Q: What does r2SCAN give for AuB3 (P-6m2) (on the lattice of IrB3)?
A: The mean nearest-neighbor separation is 1.789 Å and the mean bond length between the Au site and its 8 nearest neighbours is 2.294 Å.

Q: What does r2SCAN give for ScZn₂Sb (I4/mmm) (same cell size and shape as ScAu₂Sb)?
A: The electronic density of states near the Fermi level (within about 0.2 eV) is 0.638 states/eV per atom, the ⟨vF⟩ is 5.952 10⁵ m/s, the ħω_p (directional average) is 6.257 eV, the bare in-plane plasma frequency ωp,ab is 5.868 eV, the c-axis Drude plasma frequency is 6.970 eV and the bulk resistivity × MFP, directional mean is 9.239 10⁻¹⁶ Ω m².